DFT results

Calculations on hexagonal perovskite RbNiCl3 (-3% (0001) biaxial strain, out-of-plane dimension fixed) with PBEsol (remark: without LO-TO splitting) yield a highest-frequency Γ mode without LO–TO splitting of 305 cm⁻¹.

With GFN1-xTB (tight binding), we obtain for CoNb3S6 in P6_322, #182 a density of states N(E) averaged over approximately EF ± 0.4 eV of 0.821 states/eV per atom.

Calculations on PdNiGe2 in Pmn2_1, #31 (+2.25% (001) biaxial strain, out-of-plane dimension fixed) with PBEsol yield a density of states N(E) averaged over approximately EF ± 0.2 eV of 0.315 states/eV per atom, an energy difference ΔE with respect to the unstrained lattice of 13.62 meV per atom and an average of the two in-plane principal stresses (tension taken as positive) of 6.682 GPa.

With PBE, we obtain for DyCr6Ge6 in P6/mmm, #191 a heat of formation of -0.19 eV per atom.

With PBE, we obtain for In2Al3As5 in C2 a cell length a of 13.17 Å, a b-axis lattice constant of 5.905 Å, a lattice constant c of 9.313 Å, a density ρ of 4.433 g/cm^3, an average nearest-neighbor distance of 2.518 Å and a lattice angle β of the conventional cell of 134.9 deg.

Calculations on FeNi2Cu in R3m with MACE-MPA-0 (machine-learned potential) yield an incompressibility of 167 GPa.

Calculations on Y2InN3 in I4/mmm, #139 with PBEsol yield an elastic modulus C13 of 102.7 GPa, an elastic modulus C33 of 312.5 GPa and an elastic modulus C44 of 109.6 GPa.

With r2SCAN, we obtain for a sheet of HfTaS2Te2 (+1% in-plane biaxial strain) a work function φ of 4.69 eV.

With PBEsol, we obtain for Sn3Si3N8 in C2, #5 a V/N of 12.1 Å³/atom.

Calculations on Mg2TiO4 in P4_122, #91 (biaxially strained by -4.5% in the (001) plane) with AM05 yield a calculated VBM–CBM gap of 3.38 eV.

With PET-OMAD-S (machine-learned potential), we obtain for ScInGaN3 in Cm, #8 (biaxially strained by +1.6% in the (100) plane) a V/N of 13.8 Å³/atom.

Calculations on NaLiTa2O6 in R3, #146 with LDA (remark: doubtful: it includes the strain energy of another functional's geometry) yield a heat of formation of -3.08 eV per atom.